- tetragonal MnFe4Co15 (space group P4/mmm, tetragonal): DFT-r2SCAN net moment 2.06 μB per atom
- monoclinic Tl2CaMn2Te4 (space group C2/m, monoclinic): DFT-PBEsol net moment 0.00 μB per atom
- rhombohedral TiIn2AlO6 (space group R3, rhombohedral): DFT-PBEsol net moment 0.07 μB per atom
- hexagonal Mn3Se4 (space group P63/m, hexagonal), spins ferromagnetic: SCAN net moment 1.86 μB per atom
- monoclinic Hf2TiCrN4 (space group P2/m, monoclinic): DFT-PBEsol net moment 0.12 μB per atom
- tetragonal CaTaNbCo3 (space group I4/mmm, tetragonal): DFT-r2SCAN net moment 0.53 μB per atom
- rhombohedral Ni5Sn (space group R32, rhombohedral), spins alternating (10-10) planes: TM net moment 0.00 μB per atom
- tetragonal EuZnSbF (space group P4/nmm, tetragonal), +2.25% shear strain between [001] and [100]: PBEsol+SOC net moment 1.72 μB per atom
- orthorhombic Mn5Pt (space group Cmmm, orthorhombic), +2.25% shear strain between [001] and [100]: DFT-HSE06 net moment 0.00 μB per atom
- EuMg5 (space group P6/mmm): DFT-r2SCAN net moment 1.24 μB per atom
- RbFeGaF6 (space group P312), +1.2% shear strain between [0001] and [1-100]: LDA+U net moment 0.44 μB per atom
- orthorhombic Mn5Co6Ge (space group Immm, orthorhombic): DFT-r2SCAN net moment 1.75 μB per atom
- MnPt3Ni12 (space group P4/mmm): DFT-HSE06 net moment 0.99 μB per atom
- hexagonal ordered Mn2Ga0.5Al0.5N (space group P-6m2, hexagonal), on the lattice of Ti4GaAlN2: DFT-r2SCAN net moment 1.73 μB per atom
- tetragonal MnAg2Ga (space group P4/mmm, tetragonal): DFT-PBEsol net moment 0.00 μB per atom
- wolframite-type MnMoO4 (space group P2/c), -0.75% biaxial strain in the (001) plane: PBEsol+U net moment 0.83 μB per atom